a cubic strontium titanate (110)/orthorhombic gold(III) oxide (010) junction was studied in r2SCAN+rVV10 with HSE06 band edges, where its valence band offset Ev(SrTiO3) − Ev(Au2O3) equals -0.536 eV and its conduction band offset Ec(SrTiO3) − Ec(Au2O3) equals 0.299 eV.
a perovskite calcium stannate (010)/tetragonal barium titanate (100) junction was studied in r2SCAN+rVV10 with HSE06 band edges, where its valence band offset Ev(CaSnO3) − Ev(BaTiO3) equals -0.708 eV and its conduction band offset Ec(CaSnO3) − Ec(BaTiO3) equals 0.216 eV.
a vacancy-ordered double perovskite cesium zirconium chloride (111)/rhombohedral bismuth telluride (0001) junction was studied in r2SCAN+rVV10 with HSE06 band edges, where its valence band offset Ev(Cs2ZrCl6) − Ev(Bi2Te3) equals -2.55 eV and its conduction band offset Ec(Cs2ZrCl6) − Ec(Bi2Te3) equals 2.11 eV.
Within r2SCAN+rVV10 with HSE06 band edges, a rhombohedral RbHoS2(0001)/hexagonal boron nitride (0001) junction (remark: 4f levels left out) is found to have a valence band offset Ev(RbHoS2) − Ev(BN) of 4.79 eV and a conduction band offset Ec(RbHoS2) − Ec(BN) of 2.43 eV.
Within r2SCAN+rVV10 with HSE06 band edges, a cubic ScPtSb(110)/tetragonal copper gallium diselenide (110) junction is found to have a valence band offset Ev(ScPtSb) − Ev(CuGaSe2) of 0.801 eV and a conduction band offset Ec(ScPtSb) − Ec(CuGaSe2) of 0.215 eV.
Fm-3m NaF(100) on Fd-3m ZnAl2S4(100) was studied in r2SCAN+rVV10 with HSE06 band edges, where its valence band offset Ev(NaF) − Ev(ZnAl2S4) equals -2.77 eV and its conduction band offset Ec(NaF) − Ec(ZnAl2S4) equals 2.66 eV.
Within r2SCAN+rVV10 with HSE06 band edges, a tetragonal praseodymium oxyiodide (001)/cubic silicon(100) junction (remark: 4f levels left out) is found to have a valence band offset Ev(PrOI) − Ev(Si) of -2.09 eV and a conduction band offset Ec(PrOI) − Ec(Si) of 1.11 eV.
P-3m1 MgAl2C2(0001) on P63/mmc MoSe2(0001), fit 2 was studied in r2SCAN+rVV10 with HSE06 band edges, where its valence band offset Ev(MgAl2C2) − Ev(MoSe2) equals 0.921 eV and its conduction band offset Ec(MgAl2C2) − Ec(MoSe2) equals 2.05 eV.
I-42m Cu2ZnGeS4(001) on F-43m ZnS(100) was studied in r2SCAN+rVV10 with HSE06 band edges, where its valence band offset Ev(Cu2ZnGeS4) − Ev(ZnS) equals 0.138 eV and its conduction band offset Ec(Cu2ZnGeS4) − Ec(ZnS) equals -1.60 eV.
a monoclinic Bi2Se3O10(11-1)/rock-salt magnesium oxide (100) junction was studied in r2SCAN+rVV10 with HSE06 band edges, where its valence band offset Ev(Bi2Se3O10) − Ev(MgO) equals -1.14 eV and its conduction band offset Ec(Bi2Se3O10) − Ec(MgO) equals -3.14 eV.
P-6m2 GaSe(0001) on Pnma GeSe(100) was studied in r2SCAN+rVV10 with HSE06 band edges, where its valence band offset Ev(GaSe) − Ev(GeSe) equals -0.568 eV and its conduction band offset Ec(GaSe) − Ec(GeSe) equals -0.120 eV.
Within r2SCAN+rVV10 with HSE06 band edges, a zircon-type terbium phosphate (100)/fluorite thorium dioxide (111) junction (remark: 4f levels left out) is found to have a valence band offset Ev(TbPO4) − Ev(ThO2) of -0.599 eV and a conduction band offset Ec(TbPO4) − Ec(ThO2) of 1.28 eV.
Within r2SCAN+rVV10 with HSE06 band edges, P3121 Te(10-10) on R3c ZnSnO3(11-20) is found to have a valence band offset Ev(Te) − Ev(ZnSnO3) of 2.87 eV and a conduction band offset Ec(Te) − Ec(ZnSnO3) of 0.139 eV.
a rhombohedral Sb2Te2Se(0001)/cubic lanthanum aluminate (110) junction was studied in r2SCAN+rVV10 with HSE06 band edges, where its valence band offset Ev(Sb2Te2Se) − Ev(LaAlO3) equals 2.38 eV and its conduction band offset Ec(Sb2Te2Se) − Ec(LaAlO3) equals -2.28 eV.
Within r2SCAN+rVV10 with HSE06 band edges, an orthorhombic germanium selenide (100)/tetragonal manganese(II) fluoride (110) junction is found to have a valence band offset Ev(GeSe) − Ev(MnF2) of 2.29 eV and a conduction band offset Ec(GeSe) − Ec(MnF2) of -1.20 eV.
Within r2SCAN+rVV10 with HSE06 band edges, Fm-3m CeO2(111) on R3m InSe(0001) is found to have a valence band offset Ev(CeO2) − Ev(InSe) of -0.871 eV and a conduction band offset Ec(CeO2) − Ec(InSe) of 1.48 eV.
Within r2SCAN+rVV10 with HSE06 band edges, I-42d AgAlS2(110) on Fm-3m CaF2(110), fit 3 is found to have a valence band offset Ev(AgAlS2) − Ev(CaF2) of 4.57 eV and a conduction band offset Ec(AgAlS2) − Ec(CaF2) of -1.73 eV.
Within r2SCAN+rVV10 with HSE06 band edges, Cmcm Al2TiO5(010) on P-3m1 ZrS2(0001) is found to have a valence band offset Ev(Al2TiO5) − Ev(ZrS2) of -2.43 eV and a conduction band offset Ec(Al2TiO5) − Ec(ZrS2) of 0.622 eV.
P-3m1 Tm2O2S(0001) on Fm-3m SrSe(100) was studied in r2SCAN+rVV10 with HSE06 band edges (remark: 4f levels left out), where its valence band offset Ev(Tm2O2S) − Ev(SrSe) equals -0.592 eV and its conduction band offset Ec(Tm2O2S) − Ec(SrSe) equals 0.600 eV.
an orthorhombic strontium bismuth tantalate (100)/tetragonal BST50(110) [perovskite (100)] junction was studied in r2SCAN+rVV10 with HSE06 band edges, where its valence band offset Ev(SrBi2Ta2O9) − Ev(BaSrTi2O6) equals -0.0704 eV and its conduction band offset Ec(SrBi2Ta2O9) − Ec(BaSrTi2O6) equals 0.360 eV.
Within r2SCAN+rVV10 with HSE06 band edges, Pbca PdSe2(001) on P3121 Te(10-10) is found to have a valence band offset Ev(PdSe2) − Ev(Te) of -0.403 eV.
a NaCl-type lutetium nitride (100)/cubic Ca3SnO(110) junction, lattice match 2 was studied in r2SCAN+rVV10 with HSE06 band edges, where its valence band offset Ev(LuN) − Ev(Ca3SnO) equals -1.62 eV and its conduction band offset Ec(LuN) − Ec(Ca3SnO) equals -0.798 eV.
an antifluorite sodium oxide (110)/cubic lead sulfide (100) junction was studied in r2SCAN+rVV10 with HSE06 band edges, where its valence band offset Ev(Na2O) − Ev(PbS) equals -1.91 eV and its conduction band offset Ec(Na2O) − Ec(PbS) equals 1.24 eV.
Within r2SCAN+rVV10 with HSE06 band edges, a cubic Ca3SnO(110)/cubic gallium arsenide (110) junction is found to have a valence band offset Ev(Ca3SnO) − Ev(GaAs) of 1.18 eV and a conduction band offset Ec(Ca3SnO) − Ec(GaAs) of 0.118 eV.